Simulation summary

According to GW (G0W0@PBE), tetragonal HfZrBa2O6 in No. 123 has a calculated E_gap of 4.78 eV.

According to HSE06@PBE, triclinic Zr3Se2S4 in No. 2 has a calculated E_gap of 1.60 eV.